Q: What does r2SCAN+D3(BJ) give for trigonal Pt2S4Se2Sn [P3m1]?
A: The lowest optical phonon at the zone centre (negative if imaginary) is 23.78 cm⁻¹.